{"compound": "amorphous InGaZnO4", "system": "O atom (bonded to 1 In and 2 Ga; 3.59 Å from the defect) at interstitial H (charge -1; as a hydroxyl; nearest metals In at 2.4 Å, Zn at 2.5 Å, Ga at 2.6 Å, Zn at 2.9 Å and In at 3.0 Å)", "method": "HSE06 on r2SCAN geometries", "remark": "such values missed their lab check; a learned potential made the glass; the structure isn't a minimum in HSE06; it may ionize in a larger cell; metals trap two of the electrons, and in HSE06 such forms are almost never as stable as charge +1", "C_Q(¹⁷O) [MHz]": 4.99}